Crystal, Space group, Case, Functional, Remark, Result
the gas-phase ion-pair formation e⁻ + NiBr → Ni⁺ + Br⁻ + e⁻, -, -, ωB97M-V//ωB97X-D3(BJ), not checked against measurements, "E_th (thermochemical, 0 K) 7.72 eV"
clean Rh(111) surface after uptake of 12.1 H atoms/nm², -, "removal of one surface atom as Rh(g), 0.75 nm^2 surface supercell", r2SCAN+rVV10, not checked against measurements; an upper bound; its electronic state is in doubt; r2SCAN+rVV10's magnetism here may be an artefact, "lowest removal energy found among the sites, with any ligands supplied by the surface 7.05 eV"
Mo2RuB2, Pnnm, "r2SCAN structure, axes c < a < b", r2SCAN + SOC, -, ballistic conductance per unit area across the (001) plane 0.745 ×10¹⁵ S/m²; ballistic conductance per unit area across the (100) plane 0.417 ×10¹⁵ S/m²; ballistic conductance per unit area across the (010) plane 0.577 ×10¹⁵ S/m²; ballistic conductance per unit area across the (110) plane 0.498 ×10¹⁵ S/m²; ballistic conductance per unit area across the (101) plane 0.697 ×10¹⁵ S/m²; ballistic conductance per unit area across the (011) plane 0.728 ×10¹⁵ S/m²
borophosphosilicate glass with three B and two P to 14 Si (modelled as Si28B6P4O75), -, "reaction B-O + H2O → B-OH + H-O of one molecule with one B-O bond, at one 1.38 Å bond picked as typical, with the attacked B bonded to 3 O, and the leaving O to 1 B and 1 P at an angle of 142° to the bond", transition-state theory on r2SCAN+rVV10, not checked against measurements; the glass is a bond-switching model; no tunnelling or back reaction, "log10 of the frequency factor in s⁻¹ at 900 °C, zero-point term included 11.9"
gas-phase reaction In(hfac)3 + H2O → In(OH)(hfac)2 + Hhfac, -, hfac: hexafluoroacetylacetonato, PBE0-D3(BJ), not checked against measurements, reaction enthalpy at 298 K 93.9 kJ mol⁻¹; entropy change of the reaction at 298 K and 1 bar 63 J/(mol K)
oxygen vacancy in amorphous In–Ga–Zn–O (In:Ga:Zn = 1:2:1), -, sample-averaged value, HISS + transition-state theory with r2SCAN prefactors, a learned potential made the glass; not checked against measurements, "log10 of the effective defect diffusivity in cm²/s at 100 °C, Fermi level at the conduction band minimum, including trapping at charge 0 -30.1; log10 of the effective defect diffusivity in cm²/s at 200 °C, Fermi level at the conduction band minimum, including trapping at charge 0 -23.9; log10 of the effective defect diffusivity in cm²/s at 300 °C, Fermi level at the conduction band minimum, including trapping at charge 0 -19.9; log10 of the effective defect diffusivity in cm²/s at 400 °C, Fermi level at the conduction band minimum, including trapping at charge 0 -17.0"
an isolated pair of neutral Be and Pd atoms, -, "lowest electronic state found, head-on collision, by centre-of-mass energy", scalar-relativistic ωB97M-V, not checked against measurements, classical turning point at 1000 eV 0.3579 Å; classical turning point at 3000 eV 0.2208 Å
gas-phase reaction RuCpEt(CO)2 + NH3 → RuEt(NH2)(CO)2 + CpH, -, -, transition-state theory on ωB97M-V, not checked against measurements; the saddle lies below the separated products; the barrier from the reactants' complex may be much higher, log10 k_eff (s⁻¹) per molecule at 100 Pa co-reactant pressure and 200 °C -17.5; log10 k_eff (s⁻¹) per molecule at 100 Pa co-reactant pressure and 300 °C -14.0; log10 k_eff (s⁻¹) per molecule at 100 Pa co-reactant pressure and 400 °C -11.6